DFT results

With DFT (r2SCAN), we obtain for the (100) surface plane of IrNb8 (I4/mmm) (9.7 Å film) a density of states N(E) averaged over approximately E_F ± 0.2 eV of 1.056 states/eV per atom.
With r2SCAN+SOC, we obtain for the (100) surface of TiNbSi4 (C2/m) (13.6 Å film) a calculated band gap E_g of 0.00 eV.
Calculations on the (11-20) surface plane of ordered CsYS1.5Te0.5 (P3m1) (10.3 Å film) with DFT (r2SCAN) yield a calculated band gap E_g of 1.88 eV.
With DFT (PBEsol), we obtain for VCsS3 (P-1) a lattice parameter along the a axis of 5.807 Å, a length of lattice vector b of 7.066 Å, a c of 7.769 Å, a mass per unit volume of 3.452 g/cc, an average nearest-neighbor distance ⟨d_NN⟩ of 2.416 Å and a shortest interatomic distance of 2.150 Å.